{"compound": "monoclinic ZrO₂(1̄11) hydroxylated to 4.5 bridged OH groups/nm²", "system": "I atom (bonded to Si) of intact adsorbed SiH2I2, coverage 0.75 × 10¹⁴ cm⁻²", "method": "r2SCAN+rVV10", "remark": "at best metastable, as a reacted form is lower; a bond of the surface opens", "I–Si bond length [Å]": 2.60, "z − z(top heavy atom of the adsorbate-free surface) [Å]": 3.2}